DFT results

| Crystal | Symmetry | Case | Method | Remark | Surface energy [J/m²] | observed |
|---|---|---|---|---|---|---|
| FeSi-type ruthenium monosilicide | P2_13 | (001) surface, 7.1 Å film | LDA | doubtful: it includes the strain energy of another functional's geometry | 2.58 | - |
| VMoGe4 | P21/m | (010) surface, 3.4 Å film | PBEsol | doubtful: it includes the strain energy of another functional's geometry | 1.79 | - |
| In (indium) | I4/mmm | (001) surface, 18.3 Å film | CHGNet 0.3.0 (machine-learned potential) | - | 0.11 | In (I4/mmm): mean surface energy 0.674 J/m² (high temperature, near melting point) |
| Al4GaP3As2 | Imm2 | (100) surface, 7.9 Å film | revPBE | doubtful: it includes the strain energy of another functional's geometry | 0.69 | - |
| brookite TiO2 | Pbca | (010) surface, 13.8 Å film | PBEsol | - | 1.02 | TiO2 (brookite, Pbca): mean surface energy 1 J/m² (calorimetry) |
| Li2HfF6 | P-31m | (10-10) surface, 17.2 Å film | r2SCAN | doubtful: it includes the strain energy of another functional's geometry | 0.37 | - |
| Si4CGe3 | Cm | (010) surface, 7.3 Å film | LDA | - | 1.08 | - |
| RuAsN | Pmn2_1 | (100) surface, 8.5 Å film | r2SCAN | doubtful: it includes the strain energy of another functional's geometry | 1.57 | - |
| YNbO4 (yttrium niobate) | P2/c | (001) surface, 10.5 Å film | SevenNet-0 (machine-learned potential) | - | 0.84 | - |
| AuYS2 | P3m1 | (11-20) surface, 11.0 Å film | r2SCAN | doubtful: the cells may differ in a second way, such as a distortion that only some of them made, so their differences needn't come from the stated change | 0.14 | - |
| Cu2Pt | I4/mmm | (100) surface, 6.9 Å film | LDA | doubtful: it includes the strain energy of another functional's geometry | 2.30 | - |
| MoRu | P-6m2 | (11-20) surface, 4.1 Å film | r²SCAN+SOC | doubtful: it includes the strain energy of another functional's geometry | 2.76 | - |
| MoNbB4 | P6/mmm | (11-20) surface, 4.6 Å film | PBEsol | - | 2.75 | - |
| NiCoFe2 | Pmmm | (110) surface, 4.0 Å film | SevenNet-l3i5 (machine-learned potential) | - | 1.88 | - |
| In2AlGa3N6 | P31m | (10-10) surface, 9.9 Å film | PET-MAD-S 1.6 (machine-learned potential) | - | 1.62 | - |
| δ′-Al3Li | - | (111) surface, 14.0 Å film | PBE+D3 | doubtful: it includes the strain energy of another functional's geometry | 1.08 | - |
| PtCuAl | Ima2 | (010) surface, 6.5 Å film | SevenNet-0 (machine-learned potential) | - | 1.08 | - |
| ZrPbS3 | Pnma | (010) surface, 5.6 Å film | LDA | - | 0.81 | - |
| Co2Fe | P-3m1 | (0001) surface, 18.5 Å film | rSCAN | doubtful: it includes the strain energy of another functional's geometry | 2.55 | - |
| Os2LuSi2 | I4/mmm | (100) surface, 8.2 Å film | r2SCAN | doubtful: it includes the strain energy of another functional's geometry | 2.61 | - |
| E-phase NiTiSi | - | (100) surface, 6.1 Å film | PBEsol | - | 2.90 | - |
| Al2GaAsSb2 | Imm2 | (010) surface, 19.1 Å film | PBEsol | - | 0.66 | - |
| cuprite cuprous oxide | - | (111) surface, 5.0 Å film | PBE | - | 0.73 | - |
| Al2GaYN4 | C2/m | (010) surface, 7.7 Å film | r2SCAN | - | 2.31 | - |